Task: estimate the r2SCAN+rVV10 result for a surface W atom (bonded to 10 W, and to 2 O and Mo of the adsorbate; 0.1 Å above the adsorbate-free surface's top heavy atom) beside intact adsorbed MoO2Cl2 on bare W(110) slab (coverage 0.88 × 10¹⁴ cm⁻²) (remark: partly dissociated, with a bond stretched by over 18%; at best metastable, as a reacted form is lower).
Answer: shortest bond length W-W 2.68 Å, longest bond length W-W 3.27 Å, shortest bond length W-O (to the adsorbate) 2.12 Å, longest bond length W-O (to the adsorbate) 2.16 Å and bond length W-Mo (to the adsorbate) 2.70 Å